{"formula": "VWO5", "sg": "Pmn21", "case": "+1.2% biaxial strain in the (001) plane", "xc": "PBEsol", "mean atomic volume [A^3/atom]": 13}
{"formula": "PbTiN2", "sg": "R-3m", "case": "under 8 GPa pressure", "xc": "LDA", "mean atomic volume [A^3/atom]": 12}
{"formula": "Cu4SnIn", "sg": "F-43m", "case": "under 8 GPa pressure", "xc": "PBE", "mean atomic volume [A^3/atom]": 15}
{"formula": "Mn3Cu3Sn2", "sg": "P4mm", "xc": "PET-OMat-S (machine-learned potential)", "mean atomic volume [A^3/atom]": 15}